Computed values

magnesium diarsenate [P21/c] by r2SCAN => E_ST(h⁺) 1.04 eV, depth of the hole polaron level 2.36 eV
sinoite (disilicon dinitride oxide) by r2SCAN => E_ST(h⁺) 0.26 eV, depth of the hole polaron level 1.15 eV
zinc tungsten oxide [F-43m] by r2SCAN => E_ST(h⁺) 0.63 eV, depth of the hole polaron level 1.50 eV
Rb8Zn8Mo12O47(O2) [P1] by r2SCAN => E_ST(h⁺) 1.31 eV, depth of the hole polaron level 2.70 eV
(N2O)(SO2F2)3 [P1] by r2SCAN+rVV10 => E_ST(h⁺) 0.13 eV, depth of the hole polaron level 0.64 eV
scheelite-type lead molybdenum oxide by r2SCAN+rVV10 (remark: no self-trapped carrier was found) => E_ST(h⁺) 0.00 eV
rutile zinc(II) fluoride [P42/mnm] by r2SCAN => E_ST(h⁺) 0.94 eV, depth of the hole polaron level 2.52 eV
dipotassium dimolybdate [P-1] by r2SCAN => E_ST(h⁺) 0.92 eV, depth of the hole polaron level 2.56 eV